Computed values

## tetragonal Ag2 Be1 Ge1 O4 (No. 82)
strained cells' levels (r²SCAN, without spin-orbit coupling) results
electron DP constant: 3.2 eV

## tetragonal Ga2 Sb1 Se4 (No. 126)
strained cells' levels (r²SCAN, without spin-orbit coupling) results
electron DP constant: 1.5 eV

## orthorhombic As1 In1 Se1 (No. 62)
strained cells' levels (r²SCAN, without spin-orbit coupling) results
electron DP constant: 3.1 eV

## orthorhombic Ca3 F2 Sn1 (No. 63)
strained cells' levels (r²SCAN, without spin-orbit coupling) results
electron DP constant: 1.4 eV

## CuAu-I ordered InGaAs$_{2}$
strained cells' levels (r²SCAN, without spin-orbit coupling) results
electron DP constant: 7.3 eV

## AgZn2GaSe2S2 (Cm)
strained cells' levels (r²SCAN, without spin-orbit coupling) results
electron DP constant: 5.1 eV

## tetragonal Cd2 I1 P1 (No. 122)
strained cells' levels (r²SCAN, without spin-orbit coupling) results
electron DP constant: 3.8 eV

## Cu2CdSiSe3S (Cm)
strained cells' levels (r²SCAN, without spin-orbit coupling) results
electron DP constant: 5.8 eV

## MgZn3Se4 (I-42m)
strained cells' levels (r²SCAN, without spin-orbit coupling) results
electron DP constant: 5.3 eV

## triclinic Bi1 O6 V1 Zn2 (No. 2)
strained cells' levels (r²SCAN, without spin-orbit coupling) results
electron DP constant: 0.8 eV

## orthorhombic Ba1 Cu1 S3 Sc1 (No. 63)
strained cells' levels (r²SCAN, without spin-orbit coupling) results
electron DP constant: 1.5 eV

## BaMg2O3 (Immm)
strained cells' levels (r²SCAN, without spin-orbit coupling) results
electron DP constant: 2.1 eV

## monoclinic Bi4 Cd1 Se7 (No. 11), temperature: 900, bands: hse06, carriers: electrons, doping: 19
strained cells' levels (r²SCAN, without spin-orbit coupling) results
electron DP constant: 3.6 eV

## rhombohedral S3 Se1 Zn4 (No. 160)
strained cells' levels (r²SCAN, without spin-orbit coupling) results
electron DP constant: 6.5 eV

## monoclinic Ba2 O6 Sr1 U1 (No. 14)
strained cells' levels (r²SCAN, without spin-orbit coupling) results
electron DP constant: 0.2 eV

## monoclinic Cs2 Ge1 Se3 (No. 12)
strained cells' levels (r²SCAN, without spin-orbit coupling) results
electron DP constant: 0.6 eV